Simulation summary

a single Pd adatom on Hf(0001) by DFT (PBEsol) => minimum adatom–Hf distance in the ground-state adsorption geometry 2.61 angstrom, height above the topmost atom of the clean surface at the most stable adsorption site 1.86 angstrom, adatom spin moment magnitude (Hirshfeld) at the preferred adsorption site 0.00 Bohr magnetons, energy in the hcp hollow less that in the fcc hollow 0.255 eV